With DFT (PBEsol), we obtain for the (001) surface of fcc Ir (Fm-3m) (11.5 Å film) a mean distance to the closest neighbouring atom of 2.662 angstrom, a slab thickness between the outermost nuclei of 9.410 angstrom and a shortest interatomic contact of 2.638 angstrom.